- monoclinic Y3Ca3As2PS3 [Cm]: PBEsol energy of formation -1.8 eV/atom
- orthorhombic IrSBr [Pmmn]: rVV10 energy of formation -0.5 eV/atom
- orthorhombic RuCoTi2Ge2 [Pmc2_1]: r2SCAN+rVV10 energy of formation -0.6 eV/atom
- LiAgIn2Sn2Se8 [Imm2]: PBEsol energy of formation -0.5 eV/atom
- Tl2Bi2Se5 [P-3m1]: HSE06 (remark: doubtful: it includes the strain energy of another functional's geometry) energy of formation -0.3 eV/atom
- orthorhombic TiBa2O3H [Immm]: r2SCAN energy of formation -2.5 eV/atom
- trigonal GaV6Ta4Si [P-3m1]: r2SCAN energy of formation -0.3 eV/atom
- rhombohedral SnCd4Te5 [R-3m]: TPSS (remark: doubtful: it includes the strain energy of another functional's geometry) energy of formation -0.3 eV/atom
- tetragonal Zn5NiTi2 [I4/mmm]: HSE06 energy of formation -0.2 eV/atom
- orthorhombic Cr2Sr2O5 [Pmmm], FM state: LDA energy of formation -2.8 eV/atom
- cubic GaIr3 [Fm-3m]: r2SCAN energy of formation 0.2 eV/atom
- rhombohedral CdRb4As2 [R-3m]: r2SCAN energy of formation -0.5 eV/atom
- orthorhombic Mn4Sr2Si3Ge [Amm2]: optB86b-vdW (remark: doubtful: it includes the strain energy of another functional's geometry) energy of formation -0.3 eV/atom
- cubic CoIrMnGe [F-43m]: r2SCAN energy of formation -0.4 eV/atom
- rhombohedral MnAlBSnO6 [R3]: r2SCAN (remark: doubtful: it includes the strain energy of another functional's geometry) energy of formation -2.3 eV/atom
- trigonal CrNa3Cl6 [P-31c]: LDA (remark: doubtful: it includes the strain energy of another functional's geometry) energy of formation -1.7 eV/atom; vs experimental value: formation enthalpy -415.7 kcal/mol
- monoclinic HgCdBeSe3 [Cm]: r2SCAN energy of formation -0.6 eV/atom
- trigonal MnPtPdTe6 [P312]: r2SCAN (remark: doubtful: it includes the strain energy of another functional's geometry) energy of formation -0.4 eV/atom
- monoclinic Ga3Cd2ZnV [C2/m]: vdW-DF2 (remark: doubtful: it includes the strain energy of another functional's geometry) energy of formation 0.2 eV/atom
- tetragonal Mg2CaGe2 [I4/mmm]: PET-OMat-S (machine-learned potential) energy of formation -0.4 eV/atom
- monoclinic C7H6N2O8 [C2]: LDA (remark: doubtful: it includes the strain energy of another functional's geometry) energy of formation -0.7 eV/atom
- orthorhombic AlPt5Nb2 [Pmmm]: MS-B86bl (remark: doubtful: it includes the strain energy of another functional's geometry) energy of formation -0.6 eV/atom
- orthorhombic Ga3Nb2Si [Fddd]: PBEsol energy of formation -0.3 eV/atom
- FeCo3Pd3 [Cm]: PET-OMat-S (machine-learned potential) energy of formation 0.0 eV/atom
- triclinic ZnCd2PbSe4 [P1], P1 ordered phase, 58% dissimilar pairs: PET-OMat-S+D3(BJ) (machine-learned potential) energy of formation -0.5 eV/atom
- rhombohedral HfMg2AsO6 [R3]: SevenNet-0 (machine-learned potential) energy of formation -2.4 eV/atom
- tetragonal Zn2BeMgS4 [I-42m]: MACE-MPA-0 (machine-learned potential) energy of formation -1.0 eV/atom
- Zr8NiRuGa2 [P422]: AM05 (remark: doubtful: it includes the strain energy of another functional's geometry) energy of formation -0.4 eV/atom
- Ge2H6Zn [P21/c]: optB88-vdW energy of formation 0.1 eV/atom
- rhombohedral CuAsSeTe [R-3m]: rSCAN (remark: doubtful: it includes the strain energy of another functional's geometry) energy of formation 0.0 eV/atom
- Cd2La3YO8 [Amm2]: PBEsol energy of formation -2.5 eV/atom
- monoclinic Ga3AgAsPSe2 [P2], ordered, space group P2: HSE06 energy of formation -0.5 eV/atom